First-principles data

crystal	case	theory	remark	result
a-InGaZnO4 (low density, 5.24 g/cc)	O atom (neighbours Zn at 1.90 Å (which has 4 O), Zn at 2.02 Å (4 O), In at 2.21 Å (5 O), In at 2.56 Å (6 O)), quenched sample #7, defects: none, rearranged to lower energy, broadening: 1 eV, energy calibration: measured ZnO peak	r2SCAN with half a core hole	such values missed their lab check; a learned potential made the glass	E_onset (O K-edge, σ = 0.25 Mb) 531.32 eV; O K-edge absorption centroid position in the 528–548 eV window 538.33 eV; 1st peak energy in O K-XANES (of 2 peaks) 533.6 eV; O K-edge XAS peak position (peak 2 of 2) 537.1 eV
amorphous InGaZnO_x (In/Ga/Zn molar ratio 2/3/1)	O atom (neighbours Ga at 1.87 Å (which has 4 O), In at 2.25 Å (5 O), In at 2.25 Å (5 O), In at 2.41 Å (6 O)), no defects, quench #5, broadening = 1 eV, energy calibrated to expt. ZnO peak	r2SCAN with a full core hole	such values missed their lab check; a learned potential made the glass	E_onset (O K-edge, σ = 0.25 Mb) 531.78 eV; O K-edge absorption centroid position in the 528–548 eV window 538.42 eV; 1st peak energy in O K-XANES (of 4 peaks) 533.1 eV; O K-edge XAS peak position (peak 2 of 4) 536.1 eV; position of the 3rd of 4 oxygen K-edge X-ray absorption peaks 540.7 eV; energy of the 4th of 4 peaks in the oxygen K-edge X-ray absorption spectrum 544.0 eV